Computed values

With PET-OMAD-S (machine-learned potential), we obtain for Hf4Co7Ge6 (space group Im-3m) (at 7.5 GPa) a mean atomic volume of 13.1 Å^3/atom.